formula; symmetry; functional; ΔHf [eV per atom]
ZrNiSi2; P4/nmm; DFT-PBEsol; -0.76